HgBe4Se4Te [Imm2] by DFT (r2SCAN) → conduction-band effective mass 0.28 m_e
trigonal SnInBiSe [P3m1] by TASK → conduction-band effective mass 0.30 m_e
trigonal Zr2SnS2Se4 [P3m1] by DFT (LDA) (remark: doubtful: the gap is so narrow that the bands may be inverted) → conduction-band effective mass 0.44 m_e
hexagonal SrCaNCl [P-6m2] by r²SCAN+D4 → conduction-band effective mass 0.71 m_e
rhombohedral MgAl2GeO6 [R3] by DFT (r2SCAN) → conduction-band effective mass 0.42 m_e
monoclinic ordered Cd0.5Zn0.5Se0.75Te0.25 [C2] by hybrid DFT (HSE06) → conduction-band effective mass 0.11 m_e
triclinic H2AlBr5 [P1] by rVV10 → conduction-band effective mass 0.38 m_e
orthorhombic ordered Ga0.5Al0.5BAs2 [Amm2] by vdW-DF2 → conduction-band effective mass 0.06 m_e
monoclinic Y3Ag4InSe8 [C2/m] by DFT (r2SCAN) → conduction-band effective mass 0.28 m_e
monoclinic ordered Mg0.4Zn0.2Cd0.4S0.4Te0.6 [Cm] by DFT (r2SCAN) → conduction-band effective mass 0.17 m_e
tetragonal zinc diphosphide [I4122] by SOGGA → conduction-band effective mass 0.26 m_e
rhombohedral ordered ZnAl0.5Ga1.5O4 [R-3m] by DFT (r2SCAN) → conduction-band effective mass 0.29 m_e
rhombohedral Ge3Si11 [R3m] by AM05 → conduction-band effective mass 0.26 m_e
tetragonal MgAg2SiS4 [I-4] by AM05 → conduction-band effective mass 0.23 m_e
tetragonal Cu2CaGeTe4 [I-42m] by DFT-PBEsol → conduction-band effective mass 0.46 m_e
tetragonal SrBaSi [P42/mmc] by TASK (remark: doubtful) → conduction-band effective mass 0.71 m_e
CdY2SiO6 [R-3] by DFT-PBEsol → conduction-band effective mass 0.46 m_e
tetragonal CsCdTlF4 [I4mm] by r²SCAN+D3(BJ) → conduction-band effective mass 0.58 m_e
SrPbSO6 [P312] by DFT (LDA) → conduction-band effective mass 0.43 m_e
trigonal AgTlGeBr6 [P312] by r²SCAN+SOC → conduction-band effective mass 0.83 m_e
monoclinic K2Ag2ThS4 [C2/m] by optB86b-vdW → conduction-band effective mass 0.53 m_e
orthorhombic ordered Mg0.75Cd0.25O [Pmm2] by DFT-PBEsol → conduction-band effective mass 0.29 m_e
monoclinic Pd2P4SO11 [P2] by hybrid DFT (HSE06) (remark: doubtful) → conduction-band effective mass 4.77 m_e
tetragonal Al3P2As [I-4m2] by DFT (LDA) (remark: doubtful) → conduction-band effective mass 0.33 m_e